| compound | system | theory | remark | result |
|---|---|---|---|---|
| SiH$_{3}$ adsorbed on the Mo(321) surface precovered with 7.2 × 10^14 Cl atoms/cm² | lateral cell area: 1.11 nm² | rev-vdW-DF2 | - | shortest Si–Mo bond length between adsorbate and surface 2.52 angstrom; shortest H–Mo bond length between adsorbate and surface 1.86 angstrom; longest Si-H bond length in the adsorbate 1.72 angstrom |
| SiHBr$_{2}$ on the Si-terminated (110) surface of Mo$_{5}$Si$_{3}$ | - | rev-vdW-DF2 | - | shortest Si–Mo bond length between adsorbate and surface 2.43 angstrom; shortest H–Mo bond length between adsorbate and surface 1.82 angstrom; internal Br-Si bond length of the adsorbate 2.27 angstrom; internal Si-H bond length of the adsorbate 1.64 angstrom |
| Mo/Si-terminated tetragonal MoSi$_{2}$(110) with adsorbed cyclo[CH(SiH$_{3}$)CHCHCHCH] | - | rev-vdW-DF2 | some starts fell apart, so it may be short-lived | shortest Si–Mo bond length between adsorbate and surface 2.63 angstrom; shortest H–Mo bond length between adsorbate and surface 1.77 angstrom; shortest C–Si bond length between adsorbate and surface 1.92 angstrom; shortest C–Mo bond length between adsorbate and surface 2.32 angstrom; longest Si-H bond length in the adsorbate 1.77 angstrom; internal Si-C bond length of the adsorbate 1.92 angstrom |